According to MACE-MPA-0 (machine-learned potential), La substituting for Sr (LaSr) in SrHfC3N6 (space group R3, rhombohedral) (substitution level 1/4) has an energy of substitution of -0.66 eV.

At the PBEsol level, the Si2GeSn(11-20) surface (space group R3m, rhombohedral) (10.2 Å slab, dangling bonds saturated with H) shows a conduction band minimum below the vacuum level of 3.61 eV.

At the LDA level, a neutral Al vacancy (VAl) (next to 3 As and 1 P) in Al2PAs (space group R3m, rhombohedral) (52-atom supercell, referenced to the pure elements) shows a formation energy E_f of 4.29 eV.

According to MACE-MPA-0 (machine-learned potential), In2AlGaO6 (space group R3) has a polycrystalline shear modulus in the Voigt-Reuss-Hill approximation of 81.32 GPa, a Young's modulus (Voigt–Reuss–Hill average) of 210.1 GPa, a highest Γ-point phonon frequency of the simulation cell of 628.1 cm⁻¹, a Poisson's ratio (Voigt–Reuss–Hill average) of 0.291, a polycrystalline longitudinal sound velocity of 6.582 km s⁻¹ and a transverse sound velocity vt of the polycrystalline aggregate of 3.571 km s⁻¹.